First-principles data

[r²SCAN+rVV10] OH-terminated a-MoO₃ (4.1 OH/nm²) as a model for molybdenum native oxide, reaction O-H* + Ru(EtCp)2 → O-Ru(EtCp)* + EtCpH (Ru(EtCp)2 = bis(ethylcyclopentadienyl)ruthenium) at a full inhibitor layer of 3-hexyne (bound by hexyne + H* → C6H11*; 2.7 per nm²), less one molecule per cell,, 1.46 nm² cell (remark: not checked against measurements; one patch of a glass that a learned potential made): reaction energy to the adsorbed products, relative to the separated reactants = -0.12 eV
[r²SCAN+rVV10] hydroxylated monoclinic ZrO2(-111), with 4.5 bridging OH per nm², carrying the product of O-H* + Ru(cymene)(chd) → O-Ru(cymene)(chd·H)*, reaction Ru(cymene)(chd·H)* + H2 → RuH(cymene)(chd·H)* + H* (with that H on an atom that held the fragment), 1.33 nm² cell: product-state length of the newly formed H–O bond = 0.98 angstrom, product-state length of the newly formed Ru–H bond = 1.75 angstrom
[transition-state theory on r²SCAN+rVV10] amorphous HfO2 with 6.7 OH per nm², reaction OctSH → C8H17S* + H* (by S-H scission; OctSH = 1-octanethiol), 2.39 nm² cell, gas at 10 Pa (remark: this method missed its lab check on sticking probabilities; one patch of a glass that a learned potential made; the product can fall back, so it assumes a further step that takes 1 s; the product is barely a minimum; with estimated vibrations): log10 of the site-normalized net reaction rate in s⁻¹ at 150 °C, with competing channels neglected = -4.6, log10 of the site-normalized net reaction rate in s⁻¹ at 250 °C, with competing channels neglected = -5.4, log10 of the site-normalized net reaction rate in s⁻¹ at 350 °C, with competing channels neglected = -7.1, log10 of the site-normalized net reaction rate in s⁻¹ at 450 °C, with competing channels neglected = -8.4
[transition-state theory on optB88-vdW//r²SCAN+rVV10] bare c-TaN(100) (distorted), reaction BuSH → SH* + C4H9* (BuSH = butanethiol), 1.54 nm² cell, gas at 10 Pa (remark: r2SCAN+rVV10 missed its lab check on sticking probabilities; a structure isn't fully relaxed; its electronic state is in doubt; the ideal slab's distortion is peculiar to this cell; with estimated vibrations): log10 of the site-normalized net reaction rate in s⁻¹ at 150 °C, with competing channels neglected = 3.5, log10 of the site-normalized net reaction rate in s⁻¹ at 250 °C, with competing channels neglected = 3.7, log10 of the site-normalized net reaction rate in s⁻¹ at 350 °C, with competing channels neglected = 3.1, log10 of the site-normalized net reaction rate in s⁻¹ at 450 °C, with competing channels neglected = 2.6
[transition-state theory on ωB97M-V//r²SCAN+rVV10] amorphous Ta₂O₅ with an OH density of 4.7 per nm², holding the product of O-H* + MoO₂Br₂ → O-MoO₂Br* + HBr, H2 adsorbed, 1.27 nm² cell (remark: not checked against measurements; one patch of a glass that a learned potential made; the precursor's own reaction is doubtful; the reference surface relaxed to a lower form; the slab has a lower form): Arrhenius activation energy of molecular desorption at 250 °C = 0.03 eV, base-10 logarithm of the rate constant for desorption of the intact molecule in s⁻¹ at 150 °C = 12.0, base-10 logarithm of the rate constant for desorption of the intact molecule in s⁻¹ at 250 °C = 12.1, base-10 logarithm of the rate constant for desorption of the intact molecule in s⁻¹ at 350 °C = 12.2, base-10 logarithm of the rate constant for desorption of the intact molecule in s⁻¹ at 450 °C = 12.2
[transition-state theory on optB88-vdW//r²SCAN+rVV10] clean (111) facet of Cu, reaction [C6H13S]* + Ru(tmm)(CO)3 → [C6H13S]Ru(tmm)(CO)2* + CO (Ru(tmm)(CO)3 = tricarbonyl(trimethylenemethane)ruthenium) at a full inhibitor layer of hexanethiol (bound by HexSH → C6H13S* + ½ H2; 6.1 per nm²), 1.48 nm² cell, gas at 10 Pa (remark: not checked against measurements; a structure isn't fully relaxed; from a constrained structure, not a true saddle; its electronic state is in doubt; the final products' energy is unknown; with estimated vibrations): log10 of the site-normalized net reaction rate in s⁻¹ at 150 °C, with competing channels neglected = -112.8, log10 of the site-normalized net reaction rate in s⁻¹ at 250 °C, with competing channels neglected = -91.4, log10 of the site-normalized net reaction rate in s⁻¹ at 350 °C, with competing channels neglected = -76.9
[transition-state theory on r²SCAN+rVV10] clean (0001) facet of Ru, reaction Hf(NMe2)4 → Hf(NMe2)3* + NMe2* (Hf(NMe2)4 = tetrakis(dimethylamido)hafnium) at a full inhibitor layer of pentanenitrile (bound by BuCN → C5H8N* + ½ H2; 2.5 per nm²), 1.57 nm² cell, gas at 10 Pa (remark: not checked against measurements; an unconfirmed saddle; the inhibitors move aside, over an unknown barrier; with estimated vibrations): log10 of the prefactor of the reaction from the adsorbed state in s⁻¹ at 250 °C = 8.6, log10 of the surface reaction rate constant relative to the adsorbed state, k in s⁻¹, T = 250 °C = -3.2
[rev-vdW-DF2//r²SCAN+rVV10] clean (110) facet of W, WF6 adsorbed on a full inhibitor layer of bis(dimethylamino)dimethylsilane (bound by SiMe2(NMe2)2 → SiC4H12N* + C2H6N*; 1.3 per nm²), less one molecule per cell,, 1.48 nm² cell (remark: not checked against measurements): adsorption energy for molecular (undissociated) adsorption, negative if favorable = -2.35 eV
[transition-state theory on HSE06-D3(BJ)//r²SCAN+rVV10] OH-terminated amorphous SiO₂ (4.1 OH nm⁻²), reaction [C10H22Si]H* + RuO4 → [C10H22Si]ORuO2(OH)* at a full inhibitor layer of (dimethylamino)dimethyl(octyl)silane (bound by SiMe2(nOct)(NMe2) + H* → SiC10H23* + C2H7N; 2.8 per nm²), less one molecule per cell,, 1.45 nm² cell, gas at 10 Pa (remark: not checked against measurements; its electronic state is in doubt; one patch of a glass that a learned potential made; the reference layer relaxed to a lower form; the slab has a lower form; with estimated vibrations): Arrhenius activation energy of the surface reaction starting from the adsorbed state at 250 °C = 0.84 eV, log10 of the surface reaction rate constant relative to the adsorbed state, k in s⁻¹, T = 250 °C = 4.4, log10 of the reverse rate constant in s⁻¹ at 250 °C = -8.7, log10 of the reaction probability per surface collision at 250 °C = -7.4
[r²SCAN+rVV10] clean (111) facet of Rh, reaction Ru(EtCp)2 → C14H17Ru* + H* (by C-H scission; Ru(EtCp)2 = bis(ethylcyclopentadienyl)ruthenium) at a full inhibitor layer of aniline (bound by aniline → C6H6N* + ½ H2; 3.0 per nm²), 0.99 nm² cell (remark: r2SCAN+rVV10's magnetism here may be an artefact): transition-state C–H distance (reacting atoms) = 1.66 angstrom, transition-state H–Rh distance (reacting atoms) = 1.70 angstrom, transition-state C–Rh distance (reacting atoms) = 2.09 angstrom
[HSE06-D3(BJ)//r²SCAN+rVV10] amorphous Si₃N₄ surface with 4.3 NH₂ nm⁻² and 4.3 NH nm⁻², reaction NH2* + HexSH → C6H13S* + NH3 (HexSH = hexanethiol), 1.16 nm² cell (remark: not checked against measurements; its edge-sharing tetrahedra may be unusually reactive; one patch of a glass that a learned potential made; the slab has a lower form): reaction energy to the adsorbed products, relative to the separated reactants = -1.12 eV, energy required to desorb the gaseous product = 0.56 eV
[transition-state theory on r²SCAN+rVV10] TiN(111), with a full layer of F in the places of the next N, reaction F* + Hf(NMe2)4 → NMe2* + HfF(NMe2)3 (Hf(NMe2)4 = tetrakis(dimethylamido)hafnium), 0.93 nm² cell, gas at 10 Pa (remark: this method missed its lab check on sticking probabilities; crowded by its periodic images; the saddle may be that of another motion): Arrhenius activation energy of the surface reaction starting from the adsorbed state at 250 °C = 1.54 eV, log10 of the prefactor of the reaction from the adsorbed state in s⁻¹ at 250 °C = 10.6, log10 of the surface reaction rate constant relative to the adsorbed state, k in s⁻¹, T = 250 °C = -4.2, log10 of the reaction probability per surface collision at 250 °C = -18.3
[r²SCAN+rVV10] amorphous TiO₂ surface with 4.1 OH groups per nm² after chemisorption of Mo(C₆H₆)₂ as Mo(C₆H₆)* with elimination of C₆H₆, reaction Mo(C6H6)* + H2 → MoH(C6H6·H)*, 1.46 nm² cell (remark: one patch of a glass that a learned potential made; the precursor's own reaction is doubtful; the product is barely a minimum; the reference surface relaxed to a lower form): product-state length of the newly formed H–C bond = 1.27 angstrom, product-state length of the newly formed Mo–H bond = 1.75 angstrom
[r²SCAN+rVV10] disordered RuO2 layer on Ru(0001), with 3.8 OH per nm² (a model of ruthenium's native oxide), reaction Ru(tmm)(CO)3 → Ru(tmm)(CO)2* + CO (Ru(tmm)(CO)3 = tricarbonyl(trimethylenemethane)ruthenium) at a full inhibitor layer of pyridine (bound by pyridine → pyridine*; 1.9 per nm²), 1.57 nm² cell (remark: not checked against measurements; from a constrained structure, not a true saddle; one patch of a glass that a learned potential made; the reference layer relaxed to a lower form; the true top may be higher): E_TS − E(separated reactants) = 0.41 eV, activation barrier from the adsorbed state = 1.49 eV, transition-state energy difference between the inhibited and uninhibited surfaces (inhibited − uninhibited, each at its best site) = 0.09 eV
[optB88-vdW//r²SCAN+rVV10] Cl-passivated Si(100)-2×1 with each dimer atom bonded to one Cl, reaction RuO4 → RuO3* + O* (opening one of the surface's Si-Si bonds, with one of its O inserted into a bond of the surface), 1.18 nm² cell (remark: r2SCAN+rVV10 missed its lab check on barriers; a higher saddle may lie on the way; a structure isn't fully relaxed): E_TS − E(separated reactants) = -3.24 eV
[optB88-vdW//r²SCAN+rVV10] amorphous WO₃, OH coverage 4.1 nm⁻² (native WOx model), reaction O-H* + Ru(EtCp)(dmpd) → O-Ru(EtCp)* + Hdmpd (Ru(EtCp)(dmpd) = (2,4-dimethylpentadienyl)(ethylcyclopentadienyl)ruthenium), 1.46 nm² cell (remark: not checked against measurements; one patch of a glass that a learned potential made): reaction energy to the adsorbed products, relative to the separated reactants = -1.42 eV, overall reaction energy, separated reactants to separated products = -0.01 eV, energy required to desorb the gaseous product = 1.40 eV
[HSE06-D3(BJ)//r²SCAN+rVV10] Ge(100)-(2×1), with one H on each dimer atom, reaction Mo(CO)6 → Mo(CO)5* + CO, 1.28 nm² cell (remark: not checked against measurements): reaction energy to the adsorbed products, relative to the separated reactants = 0.24 eV, overall reaction energy, separated reactants to separated products = 0.32 eV, energy required to desorb the gaseous product = 0.08 eV
[rev-vdW-DF2//r²SCAN+rVV10] bare Pt(111), reaction Ru(dmpd)2 → Ru(dmpd)* + dmpd* (Ru(dmpd)2 = bis(2,4-dimethylpentadienyl)ruthenium), 1.07 nm² cell (remark: not checked against measurements; its electronic state is in doubt): reaction energy to the adsorbed products, relative to the separated reactants = -3.06 eV
[transition-state theory on rev-vdW-DF2//r²SCAN+rVV10] a-Al₂O₃ with 7.2 F/nm², reaction F* + HfCl4 → Cl* + HfFCl3 at a full inhibitor layer of aniline (bound by aniline → aniline*; 0.9 per nm²), 1.11 nm² cell, gas at 10 Pa (remark: not checked against measurements; in the adsorbed product the ligand only bridges to the surface; one patch of a glass that a learned potential made; the slab has a lower form; with estimated vibrations): log10 of the reverse rate constant in s⁻¹ at 250 °C = 10.2, Arrhenius activation energy for desorption of the gaseous product at 250 °C = 0.97 eV, lg(k_des/s⁻¹) for gaseous product desorption, T = 250 °C = 8.4